r²SCAN+rVV10 run on monoclinic SnRb2SbH (#11) finished: rms displacement of Rb along the a axis at 298 K = 0.173 angstrom, rms vibrational amplitude of Rb in the b direction at 298 K = 0.169 angstrom, u_rms of Rb along c at 298 K = 0.182 angstrom, rms displacement of Sn along the a axis at 298 K = 0.153 angstrom, rms vibrational amplitude of Sn in the b direction at 298 K = 0.151 angstrom, u_rms of Sn along c at 298 K = 0.152 angstrom
r2SCAN run on monoclinic 6H-perovskite Ir2CaBa3O9 finished: rms displacement of Ir along the a axis at 298 K = 0.066 angstrom, rms vibrational amplitude of Ir in the b direction at 298 K = 0.066 angstrom, u_rms of Ir along c at 298 K = 0.062 angstrom, rms displacement of O along the a axis at 298 K = 0.106 angstrom, rms vibrational amplitude of O in the b direction at 298 K = 0.106 angstrom, u_rms of O along c at 298 K = 0.104 angstrom
r2SCAN run on SrGaGeH (P3m1) finished: u_rms of H along c at 298 K = 0.143 angstrom, u_rms of H perpendicular to c at 298 K = 0.157 angstrom
r²SCAN+rVV10 run on FeIn2Se4 (I-42m) finished: u_rms of Fe along c at 298 K = 0.112 angstrom, u_rms of Fe perpendicular to c at 298 K = 0.131 angstrom, u_rms of In along c at 298 K = 0.125 angstrom, u_rms of In perpendicular to c at 298 K = 0.114 angstrom, u_rms of Se along c at 298 K = 0.113 angstrom, u_rms of Se perpendicular to c at 298 K = 0.122 angstrom
r²SCAN+U run on tetragonal ScGeMoO6 (#102) finished: u_rms of Sc along c at 298 K = 0.060 angstrom, u_rms of Sc perpendicular to c at 298 K = 0.068 angstrom, u_rms of Ge along c at 298 K = 0.053 angstrom, u_rms of Ge perpendicular to c at 298 K = 0.058 angstrom, u_rms of Mo along c at 298 K = 0.050 angstrom, u_rms of Mo perpendicular to c at 298 K = 0.055 angstrom
r²SCAN+U run on tetragonal FeCo2F6 (#136) finished: u_rms of Co along c at 298 K = 0.073 angstrom, u_rms of Co perpendicular to c at 298 K = 0.085 angstrom, u_rms of Fe along c at 298 K = 0.074 angstrom, u_rms of Fe perpendicular to c at 298 K = 0.086 angstrom, u_rms of F along c at 298 K = 0.091 angstrom, u_rms of F perpendicular to c at 298 K = 0.117 angstrom
r2SCAN run on rhombohedral SrZnS2O8 (#148) finished: u_rms of O along c at 298 K = 0.110 angstrom, u_rms of O perpendicular to c at 298 K = 0.097 angstrom
r2SCAN run on trigonal PdMgF6 (#163) finished: u_rms of Mg along c at 298 K = 0.082 angstrom, u_rms of Mg perpendicular to c at 298 K = 0.087 angstrom, u_rms of Pd along c at 298 K = 0.068 angstrom, u_rms of Pd perpendicular to c at 298 K = 0.074 angstrom, u_rms of F along c at 298 K = 0.105 angstrom, u_rms of F perpendicular to c at 298 K = 0.102 angstrom
r2SCAN run on orthorhombic Al5GaCo6 (#65) finished: rms displacement of Al along the a axis at 298 K = 0.062 angstrom, rms vibrational amplitude of Al in the b direction at 298 K = 0.062 angstrom, u_rms of Al along c at 298 K = 0.061 angstrom
r2SCAN run on hexagonal ZnCaOS (#186) finished: u_rms of S along c at 298 K = 0.099 angstrom, u_rms of S perpendicular to c at 298 K = 0.085 angstrom
r2SCAN run on triclinic Nb2CuO6 (#2) finished: rms displacement of O along the a axis at 298 K = 0.097 angstrom, rms vibrational amplitude of O in the b direction at 298 K = 0.081 angstrom, u_rms of O along c at 298 K = 0.086 angstrom
r²SCAN+U run on monoclinic MoInSr2O6 (#14) finished: rms displacement of Mo along the a axis at 298 K = 0.056 angstrom, rms vibrational amplitude of Mo in the b direction at 298 K = 0.058 angstrom, u_rms of Mo along c at 298 K = 0.057 angstrom, rms displacement of O along the a axis at 298 K = 0.088 angstrom, rms vibrational amplitude of O in the b direction at 298 K = 0.094 angstrom, u_rms of O along c at 298 K = 0.091 angstrom
r2SCAN run on Y2CdGe2 (P4/mbm) finished: u_rms of Y along c at 298 K = 0.074 angstrom, u_rms of Y perpendicular to c at 298 K = 0.079 angstrom, u_rms of Cd along c at 298 K = 0.151 angstrom, u_rms of Cd perpendicular to c at 298 K = 0.095 angstrom, u_rms of Ge along c at 298 K = 0.075 angstrom, u_rms of Ge perpendicular to c at 298 K = 0.082 angstrom
r2SCAN run on alpha-ZrBa2F8 finished: rms displacement of Ba along the a axis at 298 K = 0.103 angstrom, rms vibrational amplitude of Ba in the b direction at 298 K = 0.096 angstrom, u_rms of Ba along c at 298 K = 0.089 angstrom, rms displacement of Zr along the a axis at 298 K = 0.087 angstrom, rms vibrational amplitude of Zr in the b direction at 298 K = 0.078 angstrom, u_rms of Zr along c at 298 K = 0.076 angstrom
r2SCAN run on tetragonal RuSmAsO (#129) finished: u_rms of Sm along c at 298 K = 0.076 angstrom, u_rms of Sm perpendicular to c at 298 K = 0.071 angstrom, u_rms of Ru along c at 298 K = 0.089 angstrom, u_rms of Ru perpendicular to c at 298 K = 0.063 angstrom, u_rms of As along c at 298 K = 0.076 angstrom, u_rms of As perpendicular to c at 298 K = 0.074 angstrom
r2SCAN run on monoclinic Al7Mg5O16 (#10) finished: rms displacement of Mg along the a axis at 298 K = 0.066 angstrom, rms vibrational amplitude of Mg in the b direction at 298 K = 0.069 angstrom, u_rms of Mg along c at 298 K = 0.067 angstrom, rms displacement of Al along the a axis at 298 K = 0.061 angstrom, rms vibrational amplitude of Al in the b direction at 298 K = 0.063 angstrom, u_rms of Al along c at 298 K = 0.061 angstrom
r2SCAN run on monoclinic CuPbP2O7 (#14) finished: rms displacement of P along the a axis at 298 K = 0.081 angstrom, rms vibrational amplitude of P in the b direction at 298 K = 0.071 angstrom, u_rms of P along c at 298 K = 0.072 angstrom, rms displacement of O along the a axis at 298 K = 0.107 angstrom, rms vibrational amplitude of O in the b direction at 298 K = 0.095 angstrom, u_rms of O along c at 298 K = 0.097 angstrom
r2SCAN run on AlB2-type MnB2 (P6/mmm) finished: u_rms of Mn along c at 298 K = 0.062 angstrom, u_rms of Mn perpendicular to c at 298 K = 0.061 angstrom, u_rms of B along c at 298 K = 0.069 angstrom, u_rms of B perpendicular to c at 298 K = 0.057 angstrom
r2SCAN run on monoclinic VCaOSe2 (#12) finished: rms displacement of O along the a axis at 298 K = 0.074 angstrom, rms vibrational amplitude of O in the b direction at 298 K = 0.090 angstrom, u_rms of O along c at 298 K = 0.092 angstrom, rms displacement of Se along the a axis at 298 K = 0.091 angstrom, rms vibrational amplitude of Se in the b direction at 298 K = 0.086 angstrom, u_rms of Se along c at 298 K = 0.090 angstrom
r2SCAN run on Rb4CuSi2O7 (P-1) finished: rms displacement of Rb along the a axis at 298 K = 0.132 angstrom, rms vibrational amplitude of Rb in the b direction at 298 K = 0.139 angstrom, u_rms of Rb along c at 298 K = 0.132 angstrom, rms displacement of Cu along the a axis at 298 K = 0.105 angstrom, rms vibrational amplitude of Cu in the b direction at 298 K = 0.113 angstrom, u_rms of Cu along c at 298 K = 0.116 angstrom
r2SCAN run on monoclinic PtMg2Ag3O6 (#12) finished: rms displacement of Ag along the a axis at 298 K = 0.103 angstrom, rms vibrational amplitude of Ag in the b direction at 298 K = 0.103 angstrom, u_rms of Ag along c at 298 K = 0.070 angstrom, rms displacement of Mg along the a axis at 298 K = 0.075 angstrom, rms vibrational amplitude of Mg in the b direction at 298 K = 0.074 angstrom, u_rms of Mg along c at 298 K = 0.082 angstrom
r2SCAN run on orthorhombic NaAl(CO3)(OH)2 (#74) finished: rms displacement of H along the a axis at 298 K = 0.156 angstrom, rms vibrational amplitude of H in the b direction at 298 K = 0.132 angstrom, u_rms of H along c at 298 K = 0.149 angstrom, rms displacement of C along the a axis at 298 K = 0.091 angstrom, rms vibrational amplitude of C in the b direction at 298 K = 0.099 angstrom, u_rms of C along c at 298 K = 0.078 angstrom
r²SCAN+U run on monoclinic CoK2O2 (#14) finished: rms displacement of O along the a axis at 298 K = 0.136 angstrom, rms vibrational amplitude of O in the b direction at 298 K = 0.150 angstrom, u_rms of O along c at 298 K = 0.133 angstrom
r²SCAN+U run on MnCrO3 (P-1) finished: rms displacement of O along the a axis at 298 K = 0.067 angstrom, rms vibrational amplitude of O in the b direction at 298 K = 0.065 angstrom, u_rms of O along c at 298 K = 0.067 angstrom